Ni₂Co₃ (R3̄m) by r²SCAN -> density of states at the Fermi level 0.89 per eV per atom
ThGdTe₄ (Imm2) by r²SCAN+rVV10 -> density of states at the Fermi level 0.18 per eV per atom
YbCmS3 (Cmcm) by r²SCAN -> density of states at the Fermi level 0.43 per eV per atom
Sn₃PtPd₂Y₃ (P6̄2m) by r²SCAN -> density of states at the Fermi level 0.33 per eV per atom
Sc2MgH2 (I4/mmm) by r²SCAN -> density of states at the Fermi level 0.33 per eV per atom
Pt₃Rh₄W₂ (C2/m) by r²SCAN -> density of states at the Fermi level 0.89 per eV per atom
AuNb₄Ta₅ (P4/mmm) by r²SCAN -> density of states at the Fermi level 0.99 per eV per atom
AgPd₃S (Pma2) by r²SCAN -> density of states at the Fermi level 0.47 per eV per atom
BiSn₄Sb₂ (R3̄m) by r²SCAN+rVV10 -> density of states at the Fermi level 0.33 per eV per atom
ordered Hf₀.₇₅Zr₀.₂₅C (Pm3̄m) by r²SCAN -> density of states at the Fermi level 0.12 per eV per atom
quaternary Heusler MnFeCoGa (F-43m) by r²SCAN -> density of states at the Fermi level 0.44 per eV per atom
Al₂Au₄Mg₃ (C2/m) by r²SCAN -> density of states at the Fermi level 0.27 per eV per atom
Mn₄ZrMg (F4̄3m) by r²SCAN -> density of states at the Fermi level 0.69 per eV per atom
V4Cr2C3S3 (C2/c) by r²SCAN -> density of states at the Fermi level 0.15 per eV per atom
GaGd₃N (Pm3̄m) by r²SCAN -> density of states at the Fermi level 0.31 per eV per atom
Au₅AgSc₄ (P4/mmm) by r²SCAN -> density of states at the Fermi level 0.50 per eV per atom
BiNi₂Te (Pbcm) by r²SCAN -> density of states at the Fermi level 0.57 per eV per atom
Pd₃IrMg₄ (P4/mmm) by r²SCAN -> density of states at the Fermi level 0.24 per eV per atom
AlWTi₂ (P4/mmm) by r²SCAN -> density of states at the Fermi level 0.53 per eV per atom
SnSc₃O (P4/mbm) by r²SCAN -> density of states at the Fermi level 0.60 per eV per atom
ZrScLa₂As₄ (P2/m) by r²SCAN -> density of states at the Fermi level 0.25 per eV per atom
Ga₃Pt₂La₃ (Cmcm) by r²SCAN -> density of states at the Fermi level 0.66 per eV per atom
ZrLa₃As₄ (Cmmm) by r²SCAN+rVV10 -> density of states at the Fermi level 0.27 per eV per atom
Zn₆AgPt₅ (Cmmm) by r²SCAN -> density of states at the Fermi level 0.21 per eV per atom